Computed values

| compound | space group | system | method | result |
|---|---|---|---|---|
| In5GaN6 | P31m | - | PET-OMAD-S (machine-learned potential) | average volume per atom 14.8 Å³ per atom |
| rubidium manganese antimonide Rb2Mn5Sb4 | Cmcm, orthorhombic | - | PBE | net magnetization 0.00 μ_B/atom |
| trigonal GeSb4Te7 | - | +1.2% biaxial strain in the (0001) plane | r²SCAN+rVV10 | average volume per atom 32.1 Å³ per atom |
| indium gallium telluride InGaTe3 | R32, rhombohedral | - | PBEsol | average volume per atom 29.6 Å³ per atom |
| Ge3Br2I4 | P-3m1, trigonal | +2% biaxial strain in the (0001) plane | rev-vdW-DF2 | a-axis lattice constant 4.254 Å; c lattice constant 19.85 Å; density ρ 4.726 g cm⁻³; average nearest-neighbour interatomic distance 2.974 Å; shortest Ge nearest-neighbour distance 2.881 Å; longest Ge bond length in the first coordination shell 3.022 Å |
| ordered Hf0.5Ti0.5O2 | I4_1/a, tetragonal | - | SevenNet-0 (machine-learned potential) | relative total energy (P-4m2 phase taken as zero) -108.1 meV/atom |
| zirconium titanium niobium nitride ZrTiNbN3 | Imm2, orthorhombic | -1.5% uniaxial strain along [100] | PBE | density of electronic states g(E) within roughly 0.2 eV on either side of the Fermi level 0.409 states/eV per atom; strain energy per atom 2.994 meV/atom; σ_uniaxial (tensile > 0) -5.827 GPa |
| CoAgCuPd | P3m1 | +0.8% biaxial strain in the (0001) plane | PBEsol | a-axis lattice constant 4.853 Å; c lattice constant 8.785 Å; density ρ 9.364 g cm⁻³; average nearest-neighbour interatomic distance 2.507 Å; shortest Co nearest-neighbour distance 2.415 Å; longest Co bond length in the first coordination shell 2.692 Å |